DFT results

Task: estimate the r2SCAN-D4//ωB97X-D3(BJ) result for gaseous AsH2(OSiMe3) (name: (trimethylsiloxy)arsine) (remark: not checked against measurements).
Answer: vertical ionization energy 9.21 eV, adiabatic ionisation energy 8.61 eV, adiabatic electron affinity E_ea 0.20 eV and vertical photodetachment energy of the anion 1.95 eV

Task: estimate the r2SCAN meta-GGA result for an In atom (neighbours O at 2.05, 2.10, 2.11, 2.11 and 2.18 Å; nearest metal In at 3.20 Å; 2.25 Å from the defect) at an O vacancy (charge +2; the missing O was bonded to 1 In and 2 Ga; nearest metals Ga at 2.0 Å, Ga at 2.1 Å, In at 2.2 Å, Ga at 3.2 Å and In at 3.2 Å) in non-crystalline In-Ga oxide of metal composition In:Ga = 3:1 (remark: such values missed their lab check, which had only other elements; a learned potential made the glass).
Answer: nuclear quadrupole interaction constant C_Q(¹¹⁵In) 180 MHz and asymmetry parameter of the nuclear quadrupole interaction 0.44

Q: What does HSE06 ΔSCF on r2SCAN+rVV10 geometries give for a surface Hf atom (bonded to 6 O and H; 3.3 Å below the adsorbate-free surface's top heavy atom) beside intact adsorbed SiHMe3 on am-HfO2 with a surface OH concentration of 6.7 per nm² (at a coverage of 0.84/nm²) (remark: its lab check passed, but had no case like this; one small patch, and a learned potential made the glass; less sure for a transition metal in a compound)?
A: The hafnium 4f7/2 core-electron binding energy shift (ΔCEBE) from the same level in the substrate is 0.22 eV.

Task: estimate the LAK on r2SCAN geometries result for an O atom (bonded to 1 In, 1 Ga and 2 Zn; 3.46 Å from the defect) at interstitial H (charge +1; as a hydroxyl; nearest metals Ga at 2.3 Å, Zn at 2.5 Å, Zn at 2.7 Å, In at 2.8 Å and In at 3.5 Å) in amorphous InGaZnO4 quenched at 270 K/ps (remark: such values missed their lab check; a learned potential made the glass; includes a lasting rearrangement of the glass).
Answer: ¹⁷O quadrupolar coupling constant C_Q 2.23 MHz